First-principles data

| formula | symmetry | case | theory | remark | result |
|---|---|---|---|---|---|
| HfPd3 | Pm-3m, no. 221 | - | MS-PBEl | doubtful | density of states within about 0.4 eV of the Fermi level 0.402 states/eV per atom |
| Y2MnPt3Si4 | P-4m2, no. 115 | Mo-for-Mn substitution (Mo_Mn), 1 in every 4 substituted | hybrid DFT (HSE06) | doubtful: it includes the strain energy of another functional's geometry | substitution energy -7.33 eV |
| VMo2 | I4/mmm, no. 139 | - | DFT (r2SCAN) | - | calculated band gap 0.00 eV |
| V2Mo2C3 | C2/m | (001) surface, 10.2 Å film | DFT (r2SCAN) | - | mean distance to the nearest neighbour 2.010 Å; distance between the film's outermost nuclei 8.524 Å; shortest distance between two atoms 1.950 Å |